| formula | symmetry | case | functional | remark | result |
|---|---|---|---|---|---|
| RuRh4Al5 | P4/m | - | MACE-MPA-0 (machine-learned potential) | without LO-TO splitting | highest zone-center phonon frequency 346 cm⁻¹ |
| AgCu₃Sc₄ | Im3̄m | - | DFT (PBEsol) | - | bulk modulus 96 GPa |
| Pt₃NiNb₂ | C2 | - | r2SCAN meta-GGA | - | bulk modulus 251 GPa |
| CrNb₈ | I4/mmm | - | SevenNet-0 (machine-learned potential) | - | bulk modulus 172 GPa |
| TlCl₂Br | Cm | at 1.5 GPa | rVV10 | without LO-TO splitting | highest zone-center phonon frequency 230 cm⁻¹ |
| PdZnAgCu | P4mm | - | r2SCAN+D3(BJ)-ATM+SOC | - | volume 14 Å³ per atom |
| ordered Ga₀.₂Al₀.₈N | I4/m | - | rSCAN | - | hole mass (harmonic mean over directions) 0.585 m_e |
| InAlPSb | Cm | - | optB86b-vdW | doubtful: it includes the strain energy of another functional's geometry | formation energy -0.2 eV per atom |